Within r2SCAN meta-GGA, AlN in P63mc (WZ, [0001] compression, other σij = 0) is found to have a strain energy (at 0.8% compressive strain) of 0.7 meV/atom, a strain energy (at 2% compressive strain) of 4.4 meV/atom, a strain energy (at 4% compressive strain) of 16.9 meV/atom, a strain energy (at 6% compressive strain) of 36.1 meV/atom, a strain energy (at 8% compressive strain) of 59.5 meV/atom and a strain energy (at 8.6% compressive strain) of 67.4 meV/atom.
Within r2SCAN meta-GGA, Si in Fd-3m (compressed along the [111] axis, cell otherwise free to relax) is found to have a strain energy (at 12% compressive strain) of 183.9 meV/atom, a strain energy (at 14% compressive strain) of 248.8 meV/atom, a strain energy (at 16% compressive strain) of 321.9 meV/atom, a strain energy (at 18% compressive strain) of 401.8 meV/atom, a strain energy (at 19.4% compressive strain) of 458.4 meV/atom and a strain energy (at 20% compressive strain) of 486.2 meV/atom.